Simulation summary

Formula & Symmetry & System & Method & Remark & Result \\
\hline
Heusler Ni2TiGa & Fm-3m & (211) surface, no spin & PBEsol & - & electron work function 4.14 eV \\
LaMg$_{4}$Al$_{2}$ (3 0 1) & P4$_{2}$/mnm & - & r2SCAN & - & surface formation energy 0.91 J m⁻² \\
La$_{2}$Pt$_{4}$In$_{3}$ & C2/m & - & r2SCAN & - & enthalpy of formation -0.89 eV atom⁻¹ \\
ordered Mg$_{0.25}$Cd$_{0.75}$Te & P-43m & start: r²SCAN, carriers: electrons & G0W0@r²SCAN & - & smallest principal electron effective mass (G₀W₀) 0.14 m0; largest principal electron effective mass (G₀W₀) 0.14 m0; DOS mass of electrons m$_{de}$ from G0W0 quasiparticle bands 0.13 m0; assured m*$_{DOS}$,e (G₀W₀) 0.13 m0; electron complexity factor (G0W0) 0.9; assured G₀W₀ conduction-band complexity factor 0.9 \\
Cu$_{2}$MgSiSe$_{4}$ (0 0 1) & I-42m & - & r2SCAN & - & surface formation energy 0.33 J m⁻² \\
Tb$_{2}$Ir$_{2}$Ga & C2/c & - & r2SCAN & - & density 12.65 g/cm^3; E$_{compound}$ − E$_{competing}$ phases -19 meV per atom; density of states at the Fermi energy 0.60 per eV per atom \\
K$_{8}$Ag$_{8}$Bi$_{7}$ScCl$_{40}$ & P-1 & - & HSEsol & - & calculated band gap 3.56 eV \\
Ca$_{3}$MgTe$_{4}$ & P4/mmm & - & a fit to the RPA's screening (on r²SCAN's bands) & - & screening parameter μ 1.18 Å⁻¹ \\
MnP-type WP & - & - & r2SCAN & - & enthalpy of formation -0.39 eV atom⁻¹ \\
Sc2Ni2In & P4/mbm & (211) surface, no spin & r2SCAN & - & electron work function 3.79 eV \\
Cu2MoO4 & P-1 & - & r2SCAN & - & bulk modulus 48 GPa \\
B2 YIr (1 1 0) & - & - & RPBE & - & ΔE_N (RPBE) -0.55 eV \\
Ti$_{2}$MoHg & Fm-3m & - & r2SCAN & - & average surface energy γ$_{avg}$ of the Wulff particle 1.98 J m⁻²; largest {hkl} Wulff area fraction 56 %; ECS flatness 1; elongation of the equilibrium crystal shape 1; sphericity of the Wulff shape 0.96; energy of formation of a 5 nm nanocrystal 0.202 eV atom⁻¹ \\
Ni2MnTe3 & Pmmn & - & r²SCAN+rVV10 & - & V/N 22.0 A^3/atom \\
CsErZnTe$_{3}$ & Cmcm & - & the study of doping limits (r²SCAN, against HSE06's band edges) & - & n-type doping limit below the CBM 0.37 eV; p-type Fermi-level pinning energy above the valence-band maximum -0.58 eV \\
ordered Zr$_{0.75}$Ti$_{0.25}$O$_{2}$ & I-42m & Sb substituting for Ti (Sb$_\text{Ti}$) & r²SCAN, against HSE06's band edges & - & donor level below the CBM 1.32 eV; E$_{A}$ − E$_{V}$ 3.81 eV; deepest defect level measured from the nearest band edge 1.32 eV; defect-related photoluminescence (PL) peak energy 2.54 eV; classical capture barrier 1.58 eV \\
Mo$_{2}$O$_{5}$ & Pmmn & - & r²SCAN+U & - & bulk modulus 111 GPa \\
CaVSi$_{2}$O$_{6}$ & C2/c & neutral Si monovacancy (v$_\text{Si}$) & r²SCAN+U & - & total magnetic moment change ΔM upon vacancy formation 0.57 μB \\
Sr$_{3}$Ga$_{4}$O$_{9}$ & P-1 & - & a search for surface states (r²SCAN) & - & calculated E$_{g}$(surface, semilocal) 3.31 eV \\
Ti2TcOs & Fm-3m & (331) surface & r2SCAN & - & surface formation energy 3.10 J m⁻² \\
YNi6Si4 & P-6m2 & (0001) surface, no spin & r2SCAN & - & surface formation energy 2.00 J m⁻² \\
TaCoB2 & Pnma & (210) surface & RPBE & on (210), next to B, Co and Ta & dissociative adsorption barrier of gas-phase N$_{2}$ (RPBE) 0.49 eV; dissociative chemisorption energy of N$_{2}$ with fragments on neighbouring sites at the RPBE level -0.67 eV \\
RhAs$_{2}$ & P2$_{1}$/c & - & r²SCAN+rVV10 & - & enthalpy of formation -0.58 eV atom⁻¹ \\
YTi$_{2}$Ir$_{2}$ (1 1 2) & I4/mmm & - & r2SCAN & - & electron work function 4.20 eV \\
Ti$_{2}$Ta$_{4}$Nb$_{5}$ (0 0 1) & P-1 & - & r2SCAN & - & surface formation energy 2.39 J m⁻² \\
KRuO$_{4}$ (0 0 1) & I4$_{1}$/a & - & r2SCAN & - & valence band maximum below the vacuum level 5.40 eV \\
Cr$_{8}$Ti$_{7}$SnF$_{48}$ & I4/mmm & - & r²SCAN+U & - & enthalpy of formation -3.21 eV atom⁻¹ \\
Y3IrO6 & R-3 & Zn on Ir's site & r²SCAN, against HSE06's band edges & - & E$_{A}$ − E$_{V}$ 0.84 eV; deepest defect level measured from the nearest band edge 0.84 eV \\
Zr$_{2}$Ta$_{3}$Ga$_{2}$Ge$_{2}$ (1 0 0) & P2$_{1}$/c & - & r2SCAN & - & surface formation energy 1.81 J m⁻² \\
RhCd$_{12}$As$_{23}$ & P1 & - & r²SCAN+rVV10 & - & calculated band gap 0.57 eV \\
Li$_{3}$La$_{4}$Bi$_{8}$ & P-4m2 & - & r²SCAN+rVV10 & - & magnetization M 0.00 Bohr magnetons per atom \\
Sr(OH)I (1 0 1) & Pnma & - & r2SCAN & - & surface formation energy 0.21 J m⁻² \\